{"formula": "SbSO", "sg": "#139", "xc": "DFT-HSE06", "remark": "doubtful", "computed band gap Eg [eV]": 0.4}
{"formula": "FeNO4", "sg": "#5", "xc": "mBEEF", "largest atomic spin magnetic moment [μB]": 4.041}